DFT results

Within LDA, a Ti-on-Bi substitution (Ti_Bi) in Ca2BiAsO6 (Cmc21) (1/4 substitution) (remark: doubtful) is found to have a computed widest gap near the Fermi level of 2.466 eV.

A neutral Ag interstitial (Ag_i) in Mg2Au9Ag (P4/mmm) (relative to the pure elements, supercell of 48 atoms) was studied in PBEsol, where its formation energy equals 3.56 eV.

Within r2SCAN, the (0 0 1) Ca3VN3 surface (Cmcm) (film thickness 10.0 Å) is found to have a computed band gap of 0.67 eV.

Fe2Co3Pt4 (C2/m) was studied in PBEsol, where its lattice constant a equals 8.263 Å, its lattice constant b equals 3.749 Å, its lattice constant c equals 7.863 Å, its density equals 15.29 g/cm³, its mean distance to the nearest neighbour equals 2.570 Å and its β of the conventional cell equals 107.5 °.

A sheet of MnS2 was studied in r2SCAN+rVV10, where its ionization potential equals 5.99 eV.

Within r2SCAN, a neutral Ni vacancy in Na4NiTeO6 (P-1) (48-atom cell) is found to have a net spin moment of the cell of 6 μB and a largest spin moment on one atom of 1.888 μB.

Within HSE06, a neutral S vacancy (site 3 of 4) in WSTe (Cm) (24-atom cell, from the pure elements) (remark: doubtful: it includes the strain energy of another functional's geometry) is found to have a formation energy of 3.37 eV.

Ta2WTiC4 (I-4m2) was studied in PBEsol, where its density of states within about 0.2 eV of the Fermi level equals 0.347 states/eV per atom, its shear modulus (Hill average) equals 232.2 GPa, its Young's modulus (Hill average) equals 567.4 GPa, its elastic constant C11 equals 766.0 GPa, its elastic constant C12 equals 124.4 GPa and its elastic constant C13 equals 126.0 GPa.

Sc3CuZn3Si2 (P31m) was studied in r2SCAN+rVV10+SOC, where its density of states within about 0.4 eV of the Fermi level equals 0.281 states/eV per atom.

Within HSE06, an As-on-Se substitution (As_Se) in Sr5Se4Te (I4/m) (1/16 substitution) (remark: doubtful) is found to have a largest spin moment on one atom of 0.614 μB.

The (010) surface of La6Ru2Zn (C2/m) (10.5 Å film) was studied in BEEF-vdW, where its work function equals 3.10 eV.

Within PBEsol, a neutral Si vacancy (V_Si) (site 4 of 4) in RuCo7Si8 (R3) (relative to the pure elements, supercell of 32 atoms) is found to have a formation energy of 3.14 eV.